Computed values

Task: estimate the r²SCAN+D3(BJ) result for BrCl5Cs2Ge in I4mm.
Answer: effective mass of electrons 0.69 m_e

Q: What does DFT (PBEsol) give for BaScLiSSe2 in Cmcm?
A: The effective mass of electrons is 0.47 m_e.

Task: estimate the vdW-DF-C09 result for Al6AsP4Sb in C222 (remark: doubtful).
Answer: effective mass of electrons 0.29 m_e

Task: estimate the EV93 result for zinc cyanamide in P6_3/mmc.
Answer: effective mass of electrons 0.50 m_e

Task: estimate the rVV10 result for C6H4BBrO2 in C2/c (-2.25% biaxial (001) strain at constant perpendicular cell length).
Answer: effective mass of electrons 1.34 m_e

Task: estimate the HSE06+D3(BJ) result for C4H8N2S4 in C2/m.
Answer: effective mass of electrons 1.53 m_e

Task: estimate the DFT-LDA result for BaSnF6 in Fm-3m (-1.6% biaxial strain in the (111) plane).
Answer: effective mass of electrons 0.72 m_e

Task: estimate the r2SCAN meta-GGA result for BaTa2As2O11 in R-3m (+1.5% shear strain between [1-100] and [11-20]).
Answer: effective mass of electrons 0.68 m_e

Task: estimate the HSE06 hybrid DFT result for PbSSeSr in R3m.
Answer: effective mass of electrons 0.25 m_e

Task: estimate the vdW-DF-C09 result for Cs2Ge2Se5 in P2_1/c.
Answer: effective mass of electrons 0.41 m_e

Task: estimate the DFT (PBEsol) result for Cd2S2Se3TeZn4 in Cm.
Answer: effective mass of electrons 0.09 m_e

Task: estimate the HSE06+D3(BJ) result for C10H10Cl4N2Zn in P2_1/c (remark: doubtful: the cell isn't fully relaxed).
Answer: effective mass of electrons 4.01 m_e

Q: What does DFT (PBEsol) give for BaFS in C2/m?
A: The effective mass of electrons is 1.57 m_e.

Task: estimate the TM result for Al2Mg2Se5 in P-3m1.
Answer: effective mass of electrons 0.21 m_e

Task: estimate the revTPSS result for BaBrHSe in P6_3mc.
Answer: effective mass of electrons 0.78 m_e

Task: estimate the TASK result for LiLuO2 in I4_1/amd (+1.5% biaxial (110) strain at constant perpendicular cell length).
Answer: effective mass of electrons 0.48 m_e